Simulation summary

Rb2SrCaAs2 in P-4m2
functional: DFT (PBEsol)
volume: 36 Å³/atom